Calculated properties

WC gives TiPdNi4 in F-43m an average DOS within approximately ±0.2 eV of the Fermi level of 1.077 states/eV per atom. GGA-PBEsol predicts that CuBeSe2 in I-42d (uniaxial ε_[110] = +1%, ε⊥ = 0) has an average DOS within approximately ±0.2 eV of the Fermi level of 0.667 states/eV per atom, an elastic strain energy of 0.604 meV/atom and a longitudinal stress in uniaxial tension (+) or compression (−) of 1.168 GPa. r²SCAN+SOC predicts that Hf2Ge in I4/mcm (uniaxially strained by +1% along [001]) (remark: doubtful) has an average DOS within approximately ±0.2 eV of the Fermi level of 0.363 states/eV per atom. HSE gives ScTe in P63/mmc (+1% biaxial strain in the (0001) plane) an average DOS within approximately ±0.2 eV of the Fermi level of 0.427 states/eV per atom, an elastic strain energy of 1.314 meV/atom and a mean in-plane stress (negative in compression) of 0.830 GPa. GGA-PBEsol gives RhPt8 in I4/mmm an average DOS within approximately ±0.2 eV of the Fermi level of 1.837 states/eV per atom, a Voigt–Reuss–Hill shear modulus of 78.39 GPa, an E_Hill of 215.7 GPa, a C11 of 400.9 GPa, a C12 of 219.9 GPa and a C13 of 248.6 GPa. vdW-DF-cx predicts that Mo3Co2Ni in P-6m2 has an average DOS within approximately ±0.2 eV of the Fermi level of 1.223 states/eV per atom. GGA-PBEsol predicts that ScIrCo2 in P4/mmm (on the lattice of ScIrRh2) has an average DOS within approximately ±0.2 eV of the Fermi level of 1.455 states/eV per atom, a mean magnitude of the group velocity on the Fermi surface of 2.382 10⁵ m/s, a spin polarization near EF of -60.76 % and a maximum site-projected spin moment of 1.466 μB. N12 gives MnHg3Se4 in P-43m an average DOS within approximately ±0.2 eV of the Fermi level of 0.084 states/eV per atom, a spin polarization near EF of 56.27 %, a maximum site-projected spin moment of 4.042 μB, an E_MAE (easy axis > 0) of 0.000 meV/atom, a K_MCA (> 0 for an easy axis) of 0.000 MJ/m³ and a local orbital moment on the most magnetic species of 0.020 μB. optB88-vdW predicts that Ba2ZnAg3Sn4 in P-4m2 has an average DOS within approximately ±0.2 eV of the Fermi level of 0.440 states/eV per atom. DFT-LDA gives TiZr2Se3Te2S in Cm (lattice parameters set to HfZr2Se3Te2S values) an average DOS within approximately ±0.2 eV of the Fermi level of 0.247 states/eV per atom. optB88-vdW gives D022 vanadium trialuminide (+3.6% [100]/[001] shear strain) an average DOS within approximately ±0.2 eV of the Fermi level of 0.242 states/eV per atom and a mean magnitude of the group velocity on the Fermi surface of 1.953 10⁵ m/s. GGA-PBEsol predicts that Co3Ni in I4/mmm (at p = 2 GPa) (remark: doubtful) has an average DOS within approximately ±0.2 eV of the Fermi level of 0.991 states/eV per atom.